formula, symmetry, system, theory, remark, result
(100) SrMgZnGa2 surface, I-4m2, 8.7 Å film, DFT (LDA), doubtful: it includes the strain energy of another functional's geometry, surface formation energy 1.00 J/m2
(100) Mg2CdZnSe4 surface, I-42m, 14.8 Å film, HISS, -, calculated minimum direct band gap 1.858 eV